Computed values

tetragonal Mn2Co4GeP [P4/mmm] | r²SCAN | E_form: -0.3 eV atom⁻¹